DFT results

Crystal & Symmetry & System & Method & Remark & Result \\
\hline
zinc-blende AlAs & F-43m & Sb on Al's site, charge +2 & HSE06 hybrid DFT & from a small supercell, whose images affect the defect strongly & isotropic on-site force constant of Sb 12.3 eV/Å² \\
α-aluminum oxide & R-3c & pair made of a Ge dopant on an Al site and a F dopant on an O site, q = 0 & r2SCAN meta-GGA & such values missed their lab check & initial-state O 1s core-level binding energy shift relative to the pristine crystal for an atom 3.0 Å from the defect center 0.13 eV; initial-state O 1s core-level binding energy shift relative to the pristine crystal for an atom 3.1 Å from the defect center 0.24 eV; initial-state O 1s core-level binding energy shift relative to the pristine crystal for an atom 3.2 Å from the defect center -0.14 eV; initial-state O 1s core-level binding energy shift relative to the pristine crystal for an atom 3.3 Å from the defect center 0.02 eV; initial-state O 1s core-level binding energy shift relative to the pristine crystal for an atom 3.4 Å from the defect center 0.03 eV; initial-state O 1s core-level binding energy shift relative to the pristine crystal for an atom 4.2 Å from the defect center 0.25 eV \\
H2SO4-induced splitting of Hf(OH)3-OHf(OH)3 (HfO2 model cluster) at its Hf–O bond under aqueous conditions & - & 3 additional explicit water molecules, 1 M preassociated etchant, incoming ligand binds to the metal first & ωB97M-V/C-PCM//B3LYP-D4 & this method missed its lab check; the metal has fewer neighbors than in many solids, so may react far more easily than its film; the metal may hold too few waters; ωB97M-V's barriers on metals are below measured ones; forms with a further bridge, which can be much lower, were left out & largest free energy barrier at 25 °C measured from the reactants or any preceding minimum 83.6 kJ/mol; log10(k_Eyring/s⁻¹) per bond at 25 °C with 1 mol/L pre-associated etchant -1.9 \\
Ti(NH2)Cl(ads) → Ti(NH2)(ads) + Cl(ads) on TiN(100) with mixed N/Ti termination & - & - & harmonic transition-state theory on rev-vdW-DF2 & this method missed its lab check on barriers & log10 of the forward rate constant in s⁻¹ at 200 °C -4.4; log10 of the forward rate constant in s⁻¹ at 300 °C -1.4; log10 of the forward rate constant in s⁻¹ at 400 °C 0.7; log10(k_rev/s⁻¹) at 300 °C, per site at unit coverages 12.3 \\
alpha-quartz silica & P3221 & Ir at an interstitial site, lowest-energy configuration for each charge state & DD-r²SCAN & the supercell may bias an open shell's anisotropy; not checked against measurements & dE_f/dε_∥ ((001) biaxial strain, tension positive, charge state +1, EF = E_VBM) -101 meV/%; lowest slope of formation energy vs. tensile strain among defect orientations, uniaxial stress along [100], charge +1, Fermi level at the valence band maximum -54 meV/%; upper limit over orientations of the formation energy vs. tensile strain slope, uniaxial stress along [100], charge +1, Fermi energy at the valence band edge -21 meV/% \\
bromine–technetium neutral-atom pair in isolation & - & lowest-energy spin-unrestricted solution found & scalar-relativistic r²SCAN & - & number of spin-up minus spin-down electrons with the atoms 0.3 Å apart 2; number of spin-up minus spin-down electrons with the atoms 0.35 Å apart 0.00; number of spin-up minus spin-down electrons with the atoms 0.4 Å apart 0.00; number of spin-up minus spin-down electrons with the atoms 0.45 Å apart 0.00; number of spin-up minus spin-down electrons with the atoms 0.5 Å apart 2; number of spin-up minus spin-down electrons with the atoms 0.6 Å apart 2 \\
non-crystalline InGaZnO4 & - & O atom (neighbours Zn at 1.94 Å (which has 5 O), Zn at 2.06 Å (4 O), In at 2.08 Å (5 O), In at 2.17 Å (5 O)), melt-quench model no. 1, without defects & r2SCAN meta-GGA & not checked against measurements; a learned potential made the glass & O 1s binding energy shift in the initial-state approximation, relative to the O mean in the pristine film 0.08 eV \\
Si-doped wurtzite GaN with Si on 6.25% of cation sites and charge-compensating vacancies on 2.08% of cation sites & - & unstressed single-domain crystal, disorder represented by a single Ga44Si3N48 quasirandom cell & HSE06 hybrid DFT & the same calculation in r2SCAN+rVV10 missed its lab check & piezo coefficient d33 2.6 pm/V; piezo coefficient d31 -1.3 pm/V; piezo coefficient d15 -3.0 pm/V; effective piezoelectric coefficient d33,f of a clamped film along c 2.01 pm/V \\
bare CoSi2(111), ending in a Si-Co-Si trilayer & - & Cl atom (bonded to Al, and to Si of the surface) of intact adsorbed AlMe2Cl, coverage 0.91 per nm² & r²SCAN ΔSCF on r²SCAN+rVV10 geometries & its lab check passed, but had no case like this; at best metastable, as a reacted form is lower & binding energy Eb of the chlorine 2p3/2 level with respect to the Fermi energy after calibration to one experimental line 198.86 eV \\
gas-phase ion-pair formation e⁻ + tBuNHNH2 → NHtBu⁺ (rearranged) + NH2⁻ + e⁻ & - & parent molecule: tert-butylhydrazine & PBE0-D3(BJ)//ωB97X-D3(BJ) & not checked against measurements & thermodynamic energy threshold E_thr at 0 K 7.03 eV \\
polar dissociation of an isolated InH(NH2) molecule to InH⁺ and NH2⁻ by electron impact & - & - & r²SCAN-D4//ωB97X-D3(BJ) & not checked against measurements & thermodynamic energy threshold E_thr at 0 K 9.05 eV \\
gaseous RhCp(CO)(N2)⁺ & - & doublet, cation of: carbonyl(cyclopentadienyl)(dinitrogen)rhodium & ωB97X-D3(BJ) & - & Hirshfeld charge on Rh 0.40 e; Hirshfeld charge on the Cp ligand 0.35 e; Hirshfeld charge on the CO ligand 0.12 e; Hirshfeld charge on the dinitrogen ligand 0.14 e; Hirshfeld atomic spin population of rhodium 0.59; total Hirshfeld spin population of the C5H5 fragment 0.31 \\
non-crystalline Ga2O3 & - & O atom (bonded to 3 Ga at 1.86 to 1.92 Å), melt-quench model no. 4, without defects & r2SCAN meta-GGA & such values missed their lab check; a learned potential made the glass & ¹⁷O QCC (C_Q) 6.26 MHz; electric-field-gradient (EFG) asymmetry η 0.32 \\
SiCl adlayer on the Ni-terminated δ-Ni2Si(100) surface (lattice parameters b < a < c) & - & surface cell area 1.05 nm² & rev-vdW-DF2 & not checked against measurements & E_f/adsorbate (mean) at 1.0 per nm², gas references SiH4, HCl and H2 -1.75 eV; E_f/adsorbate (mean) at 5.7 per nm², gas references SiH4, HCl and H2 -1.93 eV; E_f/adsorbate (mean) at 7.6 per nm², gas references SiH4, HCl and H2 -1.95 eV; E_f/adsorbate (mean) at 8.6 per nm², gas references SiH4, HCl and H2 -1.79 eV; E_f/adsorbate (mean) at 9.6 per nm², gas references SiH4, HCl and H2 -1.66 eV; E_f/adsorbate (mean) at 10.5 per nm², gas references SiH4, HCl and H2 -1.48 eV \\
c-boron nitride & - & Fe dopant on a B site, neutral charge state, spin moment 5 μB, defect density 1×10²⁰ cm⁻³ & r²SCAN + T-matrix and Boltzmann transport & this method missed its lab check; leaves out scattering by the defect's spin or reorientation & relative decrease in lattice thermal conductivity κL at 300 K 57 %; additional thermal resistivity at 300 K 1.7 m K/kW \\
Ni(PF3)3 + SiH4 → NiH(SiH3)(PF3)3 (gas phase, oxidative addition) & - & - & r²SCAN-D4//ωB97X-D3(BJ) & the same calculation in ωB97M-V missed its lab check on transition metals' reaction enthalpies; a species has a lower, rearranged form; a species is a high-lying triplet, not what would really form & reaction enthalpy ΔHr (298 K) 147.1 kJ/mol \\
amorphous In-Ga-Zn oxide (In:Ga:Zn = 2:2:1) & - & Zn atom (bonded to 4 O; 2.30 Å from the defect) at interstitial H (charge -1; as a hydroxyl; nearest metals Zn at 2.3 Å, Ga at 2.4 Å, Ga at 2.4 Å, In at 2.8 Å and In at 2.9 Å) & HSE06 on r²SCAN geometries & such values missed their lab check; a learned potential made the glass; it may ionize in a larger cell; metals trap two of the electrons, and in HSE06 such forms are almost never as stable as charge +1 & zinc-67 quadrupolar coupling C_Q -24.5 MHz \\
one Li atom on suspended single-layer 1H-MoS2 with two vertically aligned S vacancies, one per face & - & - & HSE06+rVV10 on r²SCAN+rVV10 geometries & not checked against measurements; the path crosses beside the opening & trans-sheet penetration energy barrier measured from the as-landed position 4.60 eV \\
a-In-Zn-O (cation ratio In:Zn = 2:1) & - & Zn atom (with a share of the trapped electrons; neighbours O at 2.02, 2.04 and 2.11 Å; nearest metal In at 2.65 Å; 3.28 Å from the defect) at interstitial H (charge -1; as a hydroxyl; nearest metals In at 2.5 Å, Zn at 2.6 Å, In at 2.7 Å, In at 2.9 Å and In at 2.9 Å) & LAK ΔSCF on r²SCAN geometries & not checked against measurements; a learned potential made the glass; it may ionize in a larger cell; metals trap two of the electrons, and in HSE06 such forms are almost never as stable as charge +1; includes a lasting rearrangement of the glass; without the cell's charged background, about 0.2 eV higher per unit of positive charge & XPS chemical shift ΔEb of the Zn 2p level relative to its mean in the defect-free film -0.01 eV \\
CH2CH adsorbate on the Al/Sc-terminated Al3Sc(111) facet & - & - & optB88-vdW//rev-vdW-DF2 & the same calculation in rev-vdW-DF2 missed its lab check & energy of formation from CH4(g) and H2(g) 1.96 eV \\
SiH2SiH2* → 2 SiH2* on the Si-terminated (112) surface of tetragonal MoSi2 & - & - & RPBE//rev-vdW-DF2 & not checked against measurements & reaction energy for separately adsorbed reactants and products 0.10 eV \\
gaseous IrH(CO)4 & - & - & PBE0-D3(BJ) & - & minimum centre–ligand Ir–C bond length 1.923 Å; d_max(Ir-C), central Ir to ligand C 1.951 Å; r(Ir–H) between the central atom and the ligand 1.619 Å; intrinsic atomic orbital (IAO) charge on the central Ir 0.75 e; Bader atomic charge at the Ir centre 0.60 e \\
TiSi2(001) (Strukturbericht C54, clean surface) & - & surface Ti atom (bonded to H and 7 Si, and to Si of the adsorbate; level with the adsorbate-free surface's top heavy atom) beside reacted Si2H6 (split into 2 × SiH3 (on Si and Ti)), coverage 0.64 × 10¹⁴ cm⁻² & PBEsol ΔSCF on r²SCAN+rVV10 geometries & its lab check passed, but had no case like this; the thin slab distorts; the surface is metastable, as it has a lower form; other products may be lower & ΔBE(Ti 2p3/2) vs. the substrate peak 0.51 eV \\
free-standing TiO2 in the rutile structure (P42/mnm, (001) slab, thickness = 9 cation layers) & - & clean surface & one-shot HSE06 on r²SCAN+rVV10 orbitals and geometries & not checked against measurements; one-shot gaps come out too wide in this compound; the k-mesh can miss a band edge & bulk-referenced electron affinity (average of the two surfaces) 2.74 eV \\
w-CoO(0001) with a bridging OH density of 5.7 × 10¹⁴ cm⁻² (Co native oxide model) & - & reaction aniline → NHPh* + H* (by N-H scission), 1.40 nm² supercell, gas pressure 10 Pa & transition-state theory on optB88-vdW//r²SCAN+rVV10 & r2SCAN+rVV10 missed its lab check on sticking probabilities; a lower path may exist; includes a rearrangement of the surface; this method nearly closes the oxide's gap; with estimated vibrations & log10[k(250 °C)/s⁻¹] for the adsorbed precursor state reacting 4.6 \\
the reaction WOI4* → WOI3* + I* on Si-terminated tetragonal WSi2(112) & - & - & rev-vdW-DF2 & this method missed its lab check; the surface itself rearranges & forward activation barrier from the adsorbed reactant 0.16 eV; transition-state energy relative to the gas-phase reactant -3.51 eV \\
ZrO2:La,Gd (P21/c monoclinic), La on 3.12% and Gd on 3.12% of cation sites, compensating vacancies on 1.56% of O sites & - & zero external stress, random alloy modelled by one Zr30LaGdO63 SQS & r2SCAN meta-GGA & - & mean static dielectric constant at fixed strain 20.6; lowest principal low-frequency permittivity at constant strain, electronic plus ionic 17.3; intermediate principal static dielectric constant at constant strain 21.7; maximum principal static dielectric constant, strain-clamped 22.8 \\
interstitial H in a non-crystalline In-Ga-Zn mixed oxide (In:Ga:Zn = 2:3:1 by moles of metal) & - & site average & DD-PBE0 & a learned potential made the glass; not checked against measurements; some of its traps are shallow in r2SCAN, and may ionise in a larger cell & transition level (-1/+1) below Ec -0.21 eV; CTL (+1/-1) depth from the CBM, including any downhill hop at each charge -0.19 eV \\
bcc W(110) / 4 atomic planes of bcc Ta(110) / hcp Ru(0001) junction & - & stacking sequence from the bottom, 5:5:6 surface-cell match, coherency strain at most 2.7%, relative azimuthal rotation of close-packed rows between neighbours 0° then 19° & r2SCAN meta-GGA & an idealized interface & out-of-plane separation Δz between adjacent Ta and lower W layers 2.27 Å; closest W–Ta contact between the tantalum layer and the tungsten below it 2.79 Å \\
splitting of a free WH2Cl molecule into neutral WHCl and H fragments & - & - & B2GP-PLYP-D3(BJ)//ωB97X-D3(BJ) & not checked against measurements & bond dissociation energy at 0 K 2.92 eV \\
Al0.83Sc0.17N:La (16.7 cat%), layered hexagonal structure with the layers fixed flat & - & zero external stress, random alloy modelled by one Al32Sc8La8N48 SQS & r2SCAN meta-GGA & not checked against measurements & a-axis lattice constant 3.523 Å; unit-cell parameter c 4.556 Å \\
a-In-Ga-O (cation ratio In:Ga = 1:2) & - & H atom (neighbours Ga at 1.63 Å (which has 3 O), In at 2.06 Å (5 O); nearest O at 2.64 and 2.65 Å) at an O vacancy holding one H (charge 0; as H on metal; the missing O was bonded to 2 In and 1 Ga; nearest metals Ga at 1.8 Å, In at 2.2 Å, In at 2.3 Å, Ga at 3.0 Å and Ga at 3.4 Å) & LAK on r²SCAN geometries & not checked against measurements; a learned potential made the glass; this form is never the stable one in HSE06 & one-third of the trace of the ¹H hyperfine tensor 60.3 MHz; smallest-magnitude principal value of the ¹H hyperfine tensor 56.0 MHz; A_mid(¹H) (hyperfine principal value of intermediate magnitude) 57.3 MHz; principal ¹H hyperfine coupling constant of greatest magnitude 67.5 MHz \\